Computed values

With PBEsol+DMFT, we obtain for the (10$\bar{1}$0) trigonal Ba$_{2}$TiMnSe$_{6}$ surface (space group P$\bar{3}$m1, trigonal) (12.0 Å thick film) (remark: not the ground state) a maximum long-time d-shell magnetic moment in the paramagnetic phase of 2.964 μB and a maximum short-time (τ = 0) d-shell moment of 3.233 μB.

Calculations on the (010) orthorhombic CrRh$_{2}$ surface (space group Cmcm, orthorhombic) (13.7 Å thick film) with PBEsol+DMFT yield a maximum long-time d-shell magnetic moment in the paramagnetic phase of 1.902 μB, a maximum short-time (τ = 0) d-shell moment of 2.815 μB and a quasiparticle mass enhancement of 1.985.

With PBEsol+DMFT, we obtain for the (110) triclinic K$_{2}$MnHgCl$_{6}$ surface (space group P$\bar{1}$, triclinic) (7.2 Å thick film) (remark: not the ground state) a maximum long-time d-shell magnetic moment in the paramagnetic phase of 4.853 μB and a maximum short-time (τ = 0) d-shell moment of 4.867 μB.

With PBEsol+DMFT, we obtain for the S$_\text{O}$ defect (site 1 of 2) in rhombohedral Ni$_{2}$InTaO$_{6}$ (space group R3, rhombohedral) (1 out of 24) a maximum long-time d-shell magnetic moment in the paramagnetic phase of 1.886 μB and a maximum short-time (τ = 0) d-shell moment of 1.920 μB.

With PBEsol+DMFT, we obtain for the (11$\bar{2}$0) NiAs-type CoSb surface (3.8 Å thick film) a maximum long-time d-shell magnetic moment in the paramagnetic phase of 0.450 μB, a maximum short-time (τ = 0) d-shell moment of 1.473 μB and a quasiparticle mass enhancement of 1.749.

Calculations on the (100) tetragonal YNbSn surface (space group P4/nmm, tetragonal) (6.2 Å thick film) with PBEsol+DMFT yield a maximum long-time d-shell magnetic moment in the paramagnetic phase of 0.273 μB, a maximum short-time (τ = 0) d-shell moment of 1.829 μB and a quasiparticle mass enhancement of 1.098.

With PBEsol+DMFT, we obtain for hexagonal Ca$_{6}$NiAs$_{2}$ (space group P$\bar{6}$2m, hexagonal) a maximum long-time d-shell magnetic moment in the paramagnetic phase of 0.022 μB and a maximum short-time (τ = 0) d-shell moment of 0.882 μB.

Calculations on the Ti$_\text{Ga}$ defect in L12 Fe$_{3}$Ga (Ti doping level: 11.1%) with PBEsol+DMFT yield a maximum long-time d-shell magnetic moment in the paramagnetic phase of 1.680 μB and a maximum short-time (τ = 0) d-shell moment of 2.265 μB.

Calculations on a neutral Mo-on-Hf antisite in Hf2MoFe3 (space group R-3m) (24-atom cell) with PBEsol+DMFT (remark: not the ground state) yield a maximum long-time d-shell magnetic moment in the paramagnetic phase of 0.878 μB and a maximum short-time (τ = 0) d-shell moment of 2.013 μB.

Calculations on the Y$_\text{Ru}$ defect in K2NiF4-type Sr$_{2}$RuO$_{4}$ (1 out of 5) with PBEsol+DMFT yield a maximum long-time d-shell magnetic moment in the paramagnetic phase of 1.299 μB and a maximum short-time (τ = 0) d-shell moment of 1.951 μB.

With PBEsol+DMFT, we obtain for the (10$\bar{1}$0) hexagonal Cr$_{3}$Fe$_{3}$GeAs$_{2}$ surface (space group P$\bar{6}$2m, hexagonal) (15.3 Å thick film) a maximum long-time d-shell magnetic moment in the paramagnetic phase of 3.726 μB and a maximum short-time (τ = 0) d-shell moment of 3.921 μB.

With PBEsol+DMFT, we obtain for the (001) orthorhombic FeZn$_{2}$ surface (space group Cmcm, orthorhombic) (8.4 Å thick film) a maximum long-time d-shell magnetic moment in the paramagnetic phase of 2.296 μB and a maximum short-time (τ = 0) d-shell moment of 2.571 μB.

Calculations on TmMn2Ge2 (space group I4/mmm) with PBEsol+DMFT yield a maximum long-time d-shell magnetic moment in the paramagnetic phase of 2.195 μB and a maximum short-time (τ = 0) d-shell moment of 2.774 μB.

With PBEsol+DMFT, we obtain for the As$_\text{Se}$ defect (next to 1 V and 2 Zr) in monoclinic ZrVSe$_{4}$ (space group P2/m, monoclinic) (As doping level: 12.5%) a maximum long-time d-shell magnetic moment in the paramagnetic phase of 1.110 μB and a maximum short-time (τ = 0) d-shell moment of 2.048 μB.

Calculations on cubic YMnCo$_{4}$ (space group F$\bar{4}$3m, cubic) with PBEsol+DMFT yield a maximum long-time d-shell magnetic moment in the paramagnetic phase of 3.842 μB and a maximum short-time (τ = 0) d-shell moment of 3.942 μB.

Calculations on the Mn$_\text{In}$ defect in wolframite-type InVO$_{4}$ (1 out of 4) with PBEsol+DMFT yield a maximum long-time d-shell magnetic moment in the paramagnetic phase of 3.847 μB and a maximum short-time (τ = 0) d-shell moment of 3.942 μB.

With PBEsol+DMFT, we obtain for V substituting for Ti in C54 TiSi2 (space group Fddd) (1 in 12) a maximum long-time d-shell magnetic moment in the paramagnetic phase of 0.147 μB and a maximum short-time (τ = 0) d-shell moment of 1.845 μB.

Calculations on tetragonal ZrCo$_{4}$P$_{2}$ (space group P4$_{2}$/mnm, tetragonal) with PBEsol+DMFT yield a maximum long-time d-shell magnetic moment in the paramagnetic phase of 0.239 μB and a maximum short-time (τ = 0) d-shell moment of 1.415 μB.

With PBEsol+DMFT, we obtain for the Re$_\text{W}$ defect (next to 8 Al and 4 Cu) in tetragonal W$_{4}$CoCuAl$_{10}$ (space group P4/mmm, tetragonal) (Re doping level: 12.5%) a maximum long-time d-shell magnetic moment in the paramagnetic phase of 1.003 μB and a maximum short-time (τ = 0) d-shell moment of 1.615 μB.

Calculations on BaRuSbO6 (space group P312) with PBEsol+DMFT yield a maximum long-time d-shell magnetic moment in the paramagnetic phase of 2.416 μB and a maximum short-time (τ = 0) d-shell moment of 2.724 μB.

With PBEsol+DMFT, we obtain for the Re$_\text{Ni}$ defect in cubic NiSi$_{2}$ (space group Fm$\bar{3}$m, cubic) (1 out of 8) a maximum long-time d-shell magnetic moment in the paramagnetic phase of 0.012 μB and a maximum short-time (τ = 0) d-shell moment of 0.973 μB.

Calculations on Mo2C (space group Pbcn) with PBEsol+DMFT yield a maximum long-time d-shell magnetic moment in the paramagnetic phase of 0.119 μB and a maximum short-time (τ = 0) d-shell moment of 1.751 μB.

Calculations on rhombohedral Sr$_{3}$CoZnO$_{6}$ (space group R$\bar{3}$c, rhombohedral) with PBEsol+DMFT yield a maximum long-time d-shell magnetic moment in the paramagnetic phase of 1.021 μB and a maximum short-time (τ = 0) d-shell moment of 1.558 μB.

Calculations on Ti3In2 (space group R-3m) with PBEsol+DMFT yield a maximum long-time d-shell magnetic moment in the paramagnetic phase of 0.437 μB, a maximum short-time (τ = 0) d-shell moment of 1.712 μB and a quasiparticle mass enhancement of 1.388.